DFT results

We ran r2SCAN+rVV10 on a H interstitial defect in rhombohedral HgSbAs in R3m and found that its binding energy of a single interstitial H atom is -0.56 eV, its V(host + one H atom) − V(host) is -5.8 Å^3 and its difference in total cell magnetic moment (with minus without one interstitial H atom) is 0.00 μ_B. When monoclinic RbY₄TaO₉ in P2₁/m is calculated with HSE06, the calculated band-gap energy is 5.19 eV. We ran r²SCAN on monoclinic Cs₂InCr₂HfSe₈ in C2/m and found that its magnetic moment is 0.00 μB per atom. When Ba35GeO36 in P3m1 is calculated with r²SCAN, the V/N is 20.7 Å3/atom. When BaMg3Ga2Ge2O10Cl2 in P-1 is calculated with HSE06, the ΔHf is -2.28 eV/atom. When orthorhombic ThNi₂ in Cmmm (no spin) is calculated with r²SCAN, the ΔHf is -0.37 eV/atom. When a (001) slab of orthorhombic Cs₂WO₃ in Immm is calculated with r2SCAN+rVV10, the vacuum work function is 1.57 eV. When NaLiCaI4 in Pnma is calculated with r²SCAN, the ΔHf is -1.60 eV/atom. When Ca8Mg5Fe2Si16O48 in C2 is calculated with r2SCAN+U, the theoretical density is 3.34 g/cm^3 and the E_hull (compound itself excluded from the hull) is 23 meV atom⁻¹. When trigonal SrMg₂Br₆ in P-31m is calculated with HSE06, the calculated Eg^dir is 5.42 eV. When tetragonal KNaGa₂O₄ in I-4 is calculated with HSE06, the ΔHf is -1.89 eV/atom. We ran r²SCAN on a (110) slab of cubic Au₂HfAl in Fm-3m and found that its vacuum work function is 4.65 eV. When tetragonal CrB₂O₆ in I-42m is calculated with r2SCAN+rVV10, the magnetic moment is 0.00 μB per atom. When the (001) surface of MnGa3Nb11WO36 in P1 is calculated with r²SCAN, the γ_surf is 0.59 J m-2. When cubic Li₂PdAu in Fm-3m (element: Pd) is calculated with r2SCAN, initial state alone, the mean Pd 3d5/2 core-electron binding energy (CEBE) neglecting final-state effects is 335.03 eV and the site-to-site spread (max − min) of Pd 3d5/2 binding energies in the initial-state approximation is 0.00 eV. We ran r2SCAN+rVV10 on tetragonal GeTeSe in P-4 and found that its theoretical density is 5.10 g/cm^3, its E_hull (compound itself excluded from the hull) is 18 meV atom⁻¹ and its cohesive energy per atom is 3.24 eV/atom. Measurements on GeTeSe (α) find a density of 5.6 g/cm³. When monoclinic LiIrO₃ in C2/m is calculated with r²SCAN, the ΔHf is -1.23 eV/atom. We ran PBEsol on a (211) slab of orthorhombic YPd₂Si in Pnma and found that its vacuum work function is 4.06 eV. When a (111) slab of L12 FePd₃ in Pm-3m is calculated with r²SCAN, the γ_surf is 1.62 J m-2. We ran r²SCAN on rhombohedral ThW₆S₈ in R-3 and found that its magnetic moment is 0.00 μB per atom. When orthorhombic Ti₂W₃N₅ in Amm2 is calculated with r²SCAN, the ΔHf is -0.98 eV/atom. When pyrochlore Ca₂Ta₂O₇ is calculated with HSEsol, the calculated band-gap energy is 3.86 eV. When cubic ZrCoNi₄ in F-43m is calculated with r²SCAN, the magnetic moment is 0.44 μB per atom. When tetragonal Cu₃Al in I4/mmm is calculated with r²SCAN, the theoretical density is 7.50 g/cm^3, the E_hull (compound itself excluded from the hull) is 2 meV atom⁻¹, the cohesive energy per atom is 4.02 eV/atom and the N(EF) is 0.31 per eV per atom. We ran r²SCAN on RbGaH3 in P21/c and found that its ε_elec from r2SCAN is 2.93. When tetragonal La₄Pd₂HfTe₈ in I-4 is calculated with r2SCAN+rVV10, the ΔHf is -1.37 eV/atom. When a (110) slab of CsCl-type RuSi (sites: 2) is calculated with the study of adsorption in the RPA (on RPBE's orbitals and structures), the E(top) − E(best other site) for H in the RPA is -0.16 eV. When Ta16InSe7 in P4mm is calculated with r2SCAN+rVV10, the calculated band-gap energy is 0.00 eV. We ran r²SCAN on tetragonal ErScAl in I4/mmm and found that its modulus of rigidity (G) is 37 GPa and its E-modulus is 93 GPa. When a (10-11) slab of hexagonal Zr₅Si₃C in P6₃/mcm is calculated with r²SCAN, the γ_surf is 2.03 J m-2. We ran LDA on trigonal Ir₉Pt₁₂Cu₂Zn₄ in P-31m and found that its compression modulus is 299 GPa. We ran HSE06 on Na2SrGeSb2(PO4)6 in R3 and found that its calculated band-gap energy is 4.16 eV.